Computed values

ThRuTe (001) (P4/nmm); r²SCAN+rVV10; surface energy: 0.23 J/m²
tetragonal KN3 (001); r²SCAN+rVV10; surface energy: 0.40 J/m²